Simulation summary

PBEsol gives antifluorite K2Se [Fm-3m] (at 2 GPa) a shear modulus (VRH average) of 8.63 GPa, an isotropic Young's modulus in the Voigt–Reuss–Hill (VRH) scheme of 23.32 GPa, an elastic constant C11 of 38.66 GPa, an elastic constant C12 of 19.80 GPa and an elastic constant C44 of 8.14 GPa.
PBEsol gives barium tritelluride [P4̄2₁m, no. 113] (constrained to the BaSe₃ lattice) an average nearest-neighbour interatomic distance of 3.035 angstrom and a mean distance between the Te site and its first-shell neighbors of 2.941 angstrom.